Simulation summary

When Li2HgSiSe4 in I-42m is calculated with vdW-DF2, the elastic constant C13 is 24.36 GPa, the elastic constant C33 is 37.92 GPa, the elastic constant C44 is 18.28 GPa, the Poisson's ratio (Hill average) is 0.299, the longitudinal speed of sound in a polycrystal is 3.376 km/s and the transverse speed of sound in a polycrystal is 1.809 km/s.
When intermetallic MnPtNi2 in P4/mmm is calculated with DFT (r2SCAN), the elastic constant C13 is 155.0 GPa, the elastic constant C33 is 270.8 GPa, the elastic constant C44 is 137.0 GPa, the largest spin moment on one atom is 3.804 μB, the orbital moment of the most magnetic element is 0.026 μB and the Poisson's ratio (Hill average) is 0.285.
We ran DFT (r2SCAN) on ZrTaCoSi2 (zirconium tantalum cobalt silicide) in I-4m2 and found that its elastic constant C13 is 122.3 GPa, its elastic constant C33 is 304.2 GPa, its elastic constant C44 is 55.32 GPa, its largest spin moment on one atom is 1.504 μB, its Poisson's ratio (Hill average) is 0.330 and its longitudinal speed of sound in a polycrystal is 5.578 km/s.
When Mn2Rh3Ge (manganese rhodium germanide) in P-3m1 is calculated with DFT (r2SCAN), the elastic constant C13 is 119.0 GPa, the elastic constant C33 is 345.5 GPa, the elastic constant C44 is 89.40 GPa, the largest spin moment on one atom is 3.949 μB, the orbital moment of the most magnetic element is 0.014 μB and the Poisson's ratio (Hill average) is 0.288.
We ran DFT (r2SCAN) on Sr2NiO3F in P4/nmm and found that its elastic constant C13 is 73.33 GPa, its elastic constant C33 is 178.5 GPa, its elastic constant C44 is 46.95 GPa, its largest spin moment on one atom is 0.880 μB, its Poisson's ratio (Hill average) is 0.285 and its longitudinal speed of sound in a polycrystal is 5.933 km/s.
When intermetallic Mn4ZrFe5 in P4/mmm (external pressure of 6 GPa) is calculated with DFT (r2SCAN), the elastic constant C13 is 8.35 GPa, the elastic constant C33 is 63.70 GPa, the elastic constant C44 is 112.0 GPa, the largest spin moment on one atom is 3.110 μB, the Poisson's ratio (Hill average) is -0.156 and the longitudinal speed of sound in a polycrystal is 3.978 km/s.
We ran DFT (r2SCAN) on intermetallic MnCo2In3 in P4/mmm and found that its elastic constant C13 is 59.36 GPa, its elastic constant C33 is 95.54 GPa, its elastic constant C44 is 63.33 GPa, its largest spin moment on one atom is 3.844 μB, its Poisson's ratio (Hill average) is 0.263 and its longitudinal speed of sound in a polycrystal is 3.920 km/s.
When AlCu2BSe4 in I-4 is calculated with DFT-PBEsol, the elastic constant C13 is 69.78 GPa, the elastic constant C33 is 121.4 GPa, the elastic constant C44 is 49.66 GPa, the Poisson's ratio (Hill average) is 0.306, the longitudinal speed of sound in a polycrystal is 5.078 km/s and the transverse speed of sound in a polycrystal is 2.684 km/s.
We ran rVV10 on Pt4VSe8Te2 in P3m1 and found that its elastic constant C13 is 33.22 GPa, its elastic constant C33 is 41.89 GPa, its elastic constant C44 is 22.00 GPa, its largest spin moment on one atom is 1.560 μB and its Poisson's ratio (Hill average) is 0.288.
We ran hybrid DFT (HSE06) on intermetallic TaPd2Cu in I4/mmm and found that its elastic constant C13 is 167.4 GPa, its elastic constant C33 is 332.6 GPa, its elastic constant C44 is 103.2 GPa and its Poisson's ratio (Hill average) is 0.340.
We ran DFT-PBEsol on intermetallic HgFeRh4Al2 in P4/mmm and found that its elastic constant C13 is 173.9 GPa, its elastic constant C33 is 272.9 GPa, its elastic constant C44 is 106.8 GPa, its largest spin moment on one atom is 3.226 μB, its Poisson's ratio (Hill average) is 0.329 and its longitudinal speed of sound in a polycrystal is 5.410 km/s.
When TiNiGe (titanium nickel germanide) in P-6m2 (with the lattice vectors of TiIrGe) is calculated with DFT-PBEsol, the elastic constant C13 is 57.79 GPa, the elastic constant C33 is 196.9 GPa, the elastic constant C44 is 57.30 GPa, the Poisson's ratio (Hill average) is 0.261, the longitudinal speed of sound in a polycrystal is 5.300 km/s and the transverse speed of sound in a polycrystal is 3.015 km/s.
We ran DFT-PBEsol on intermetallic HfTiNbSn in P4mm and found that its elastic constant C13 is 97.15 GPa, its elastic constant C33 is 189.2 GPa, its elastic constant C44 is 75.40 GPa, its Poisson's ratio (Hill average) is 0.316, its longitudinal speed of sound in a polycrystal is 4.581 km/s and its transverse speed of sound in a polycrystal is 2.374 km/s.
We ran DFT (LDA) on intermetallic Mn4Co3Pt in P4/mmm and found that its elastic constant C13 is 213.6 GPa, its elastic constant C33 is 310.9 GPa, its elastic constant C44 is 136.0 GPa, its largest spin moment on one atom is 3.100 μB, its magnetocrystalline anisotropy (positive for an easy axis) is 0.456 meV/atom and its magnetocrystalline anisotropy per volume (positive for an easy axis) is 6.341 MJ/m³.
We ran AM05 on BaCoO2H in P4/mmm and found that its elastic constant C13 is 84.01 GPa, its elastic constant C33 is 186.8 GPa, its elastic constant C44 is 95.06 GPa, its largest spin moment on one atom is 1.576 μB, its Poisson's ratio (Hill average) is 0.246 and its longitudinal speed of sound in a polycrystal is 5.989 km/s.
We ran DFT (r2SCAN) on ScAgS2 (scandium silver sulfide) in P3m1 and found that its elastic constant C13 is 55.54 GPa, its elastic constant C33 is 124.0 GPa, its elastic constant C44 is 10.37 GPa, its Poisson's ratio (Hill average) is 0.372, its longitudinal speed of sound in a polycrystal is 4.857 km/s and its transverse speed of sound in a polycrystal is 2.189 km/s.
When La2NAs in P4/mmm is calculated with DFT-PBEsol, the elastic constant C13 is 37.81 GPa, the elastic constant C33 is 188.8 GPa, the elastic constant C44 is 41.37 GPa, the Poisson's ratio (Hill average) is 0.248, the longitudinal speed of sound in a polycrystal is 4.982 km/s and the transverse speed of sound in a polycrystal is 2.886 km/s.
We ran DFT (r2SCAN) on BeHgPbSe4 (beryllium mercury lead selenide) in I-4 and found that its elastic constant C13 is 31.69 GPa, its elastic constant C33 is 51.08 GPa, its elastic constant C44 is 25.04 GPa, its Poisson's ratio (Hill average) is 0.301, its longitudinal speed of sound in a polycrystal is 3.001 km/s and its transverse speed of sound in a polycrystal is 1.602 km/s.
We ran DFT-PBEsol on Eu2MnH6 in P-3m1 and found that its elastic constant C13 is 37.09 GPa, its elastic constant C33 is 98.85 GPa, its elastic constant C44 is 34.35 GPa, its largest spin moment on one atom is 6.562 μB, its Poisson's ratio (Hill average) is 0.246 and its longitudinal speed of sound in a polycrystal is 4.088 km/s.
When CsCoS2 (cesium cobalt sulfide) in R3m (with the lattice vectors of CsIrS2) is calculated with DFT (r2SCAN), the elastic constant C13 is 19.71 GPa, the elastic constant C33 is 103.7 GPa, the elastic constant C44 is 29.21 GPa, the Poisson's ratio (Hill average) is 0.201, the longitudinal speed of sound in a polycrystal is 4.418 km/s and the transverse speed of sound in a polycrystal is 2.704 km/s.
When intermetallic Zr2MoAu in P4/mmm is calculated with DFT (r2SCAN), the elastic constant C13 is 110.4 GPa, the elastic constant C33 is 189.7 GPa, the elastic constant C44 is 34.69 GPa, the Poisson's ratio (Hill average) is 0.373, the longitudinal speed of sound in a polycrystal is 4.432 km/s and the transverse speed of sound in a polycrystal is 1.994 km/s.
We ran rVV10 on intermetallic V5CrFe4 in P4/mmm and found that its elastic constant C13 is 169.0 GPa, its elastic constant C33 is 304.2 GPa, its elastic constant C44 is 76.52 GPa, its largest spin moment on one atom is 1.049 μB, its magnetocrystalline anisotropy (positive for an easy axis) is -0.001 meV/atom and its magnetocrystalline anisotropy per volume (positive for an easy axis) is -0.007 MJ/m³.
When In2Co2Ir2ZrHf in P-4m2 is calculated with DFT (LDA), the elastic constant C13 is 190.0 GPa, the elastic constant C33 is 236.7 GPa, the elastic constant C44 is 99.39 GPa, the largest spin moment on one atom is 0.782 μB, the magnetocrystalline anisotropy (positive for an easy axis) is -0.019 meV/atom and the magnetocrystalline anisotropy per volume (positive for an easy axis) is -0.198 MJ/m³.
We ran DFT-PBEsol on wurtsalt ZrZnN2 in P3m1 and found that its elastic constant C13 is 98.96 GPa, its elastic constant C33 is 355.5 GPa, its elastic constant C44 is 51.00 GPa, its Poisson's ratio (Hill average) is 0.307, its longitudinal speed of sound in a polycrystal is 6.966 km/s and its transverse speed of sound in a polycrystal is 3.675 km/s.
When intermetallic ZrPt2Ni in I4/mmm is calculated with DFT (r2SCAN), the elastic constant C13 is 175.7 GPa, the elastic constant C33 is 328.0 GPa, the elastic constant C44 is 103.7 GPa, the Poisson's ratio (Hill average) is 0.319, the longitudinal speed of sound in a polycrystal is 4.828 km/s and the transverse speed of sound in a polycrystal is 2.488 km/s.
We ran DFT-PBEsol on intermetallic Hf2MoPt in P4/mmm and found that its elastic constant C13 is 126.8 GPa, its elastic constant C33 is 304.8 GPa, its elastic constant C44 is 67.03 GPa, its Poisson's ratio (Hill average) is 0.332, its longitudinal speed of sound in a polycrystal is 4.313 km/s and its transverse speed of sound in a polycrystal is 2.163 km/s.
We ran rev-vdW-DF2 on SnPtS4 in P3m1 and found that its elastic constant C13 is 18.70 GPa, its elastic constant C33 is 33.11 GPa, its elastic constant C44 is 11.69 GPa and its Poisson's ratio (Hill average) is 0.252.
We ran DFT-PBEsol on Mn3Fe2Pt in P3m1 (remark: not the ground state; doubtful) and found that its elastic constant C13 is 81.80 GPa, its elastic constant C33 is 426.5 GPa, its elastic constant C44 is 110.2 GPa, its largest spin moment on one atom is 1.557 μB, its Poisson's ratio (Hill average) is 0.234 and its longitudinal speed of sound in a polycrystal is 5.934 km/s.
We ran DFT-PBEsol on Na2ZnSnSe4 (sodium zinc tin selenide) in I-42m and found that its elastic constant C13 is 10.93 GPa, its elastic constant C33 is 89.47 GPa, its elastic constant C44 is 10.56 GPa and its Poisson's ratio (Hill average) is 0.312.
When Zn3Se2Te in I-4m2 is calculated with DFT-PBEsol, the elastic constant C13 is 48.06 GPa, the elastic constant C33 is 80.85 GPa, the elastic constant C44 is 35.16 GPa, the median energy of the optical transitions is 4.864 eV, the Poisson's ratio (Hill average) is 0.306 and the longitudinal speed of sound in a polycrystal is 4.147 km/s.
When Ni2CuSb (nickel copper antimonide) in P4/mmm is calculated with DFT (r2SCAN), the elastic constant C13 is 137.9 GPa, the elastic constant C33 is 220.0 GPa, the elastic constant C44 is 73.31 GPa, the Poisson's ratio (Hill average) is 0.344, the longitudinal speed of sound in a polycrystal is 4.995 km/s and the transverse speed of sound in a polycrystal is 2.434 km/s.
When NiSrTeO6 in P312 is calculated with DFT-PBEsol, the elastic constant C13 is 61.92 GPa, the elastic constant C33 is 128.7 GPa, the elastic constant C44 is 43.83 GPa, the Poisson's ratio (Hill average) is 0.297, the longitudinal speed of sound in a polycrystal is 5.810 km/s and the transverse speed of sound in a polycrystal is 3.123 km/s.